Calculated properties

| formula | space group | system | theory | remark | result |
|---|---|---|---|---|---|
| W2Mo2SSe7 | Pm, No. 6 | - | r2SCAN+rVV10 | - | hole conductivity effective mass (directional harmonic mean) 0.861 m₀ |
| Mg3CdZn2S6 | P3m1, No. 156 | same cell size and shape as Mg3CdZn2Se6 | MS2 | - | hole conductivity effective mass (directional harmonic mean) 0.671 m₀ |
| Na2MnCl4 | Pbam, No. 55 | ε = +3% along [001], all other strain components zero | DFT-PBE | - | hole conductivity effective mass (directional harmonic mean) 2.646 m₀; maximum local spin moment 4.472 μB; total energy per atom referenced to zero strain 2.595 meV/atom; uniaxial stress (tension positive) 1.313 GPa |
| Mo4Te3S5 | Cm, No. 8 | -1.5% biaxial (100) strain at constant perpendicular cell length | GLLB-SC | - | hole conductivity effective mass (directional harmonic mean) 3.330 m₀ |
| α-Bi2SeO5 | - | biaxially strained by -4.5% in the (100) plane | r2SCAN+D3(BJ) | - | hole conductivity effective mass (directional harmonic mean) 2.358 m₀; avg. in-plane stress (+ = tension) -5.196 GPa |
| SnSi5 | P21/m, No. 11 | biaxially strained by -1% in the (001) plane | r2SCAN+rVV10 | doubtful: the gap is so narrow that the bands may be inverted | hole conductivity effective mass (directional harmonic mean) 0.246 m₀ |
| Sr2HfTiO6 | Fm-3m, No. 225 | biaxially strained by +2.4% in the (001) plane | DFT-PBE | doubtful | hole conductivity effective mass (directional harmonic mean) 1.315 m₀; total energy per atom referenced to zero strain 15.37 meV/atom |
| Ga5Al3S8 | P3m1, No. 156 | same cell size and shape as Ga5Al3Se8 | DFT (LDA) | - | hole conductivity effective mass (directional harmonic mean) 0.935 m₀ |
| Mg3Zn3In4N8 | C2, No. 5 | - | mBJ | - | hole conductivity effective mass (directional harmonic mean) 0.516 m₀ |
| AlB3N4 | Pmm2 | - | PBE+D3(BJ) | doubtful | hole conductivity effective mass (directional harmonic mean) 1.134 m₀ |
| InAl2PAs2 | I-4m2, No. 119 | - | DFT-r2SCAN | - | hole conductivity effective mass (directional harmonic mean) 0.245 m₀ |
| 3C-GeC | - | - | GLLB-SC | - | hole conductivity effective mass (directional harmonic mean) 0.342 m₀ |